We ran DFT-PBEsol on a neutral K vacancy in K4Ta3NbO12 (space group Im-3m) (40-atom cell, from the pure elements) and found that its formation energy is 4.4 eV.
When a (112̄0)-oriented Bi₂CaO₆ surface (space group P3̄1m) (11.1 Å film) is calculated with TPSS, the electron affinity χ is 6.0 eV.
We ran DFT (r2SCAN) on a (110)-oriented Pb₂Lu surface (space group I4/mmm) (10.9 Å film) and found that its mean NN distance is 3.253 Å, its slab thickness d between the centres of the outermost atoms is 8.470 Å and its shortest nearest-neighbor distance is 3.218 Å.
When a neutral vacancy on the oxygen sublattice (site 1 of 4) in Zn₇MgO₈ (space group C2/m) (48-atom cell, from the pure elements) is calculated with r²SCAN+rVV10, the formation energy is 5.4 eV.
When PdK₂Se₂ (space group Cmc2₁) is calculated with r²SCANh, the calculated band gap is 1.8 eV.
We ran DFT (r2SCAN) on a silver substitutional on copper in Cu₂SrO₃ (space group Cmmm) (1 in 12) and found that its electronic DOS in a window of about ±0.4 eV centered on the Fermi energy is 0.303 states/eV per atom.
We ran optB88-vdW on a (110)-oriented Ir₄Ru surface (space group I4/m) (8.5 Å film) and found that its work function φ is 5.3 eV.
When a (0001)-oriented Zn₃Au₂ surface (space group P3̄m1) (10.6 Å film) is calculated with DFT-PBEsol, the E_surf is 1.1 J/m².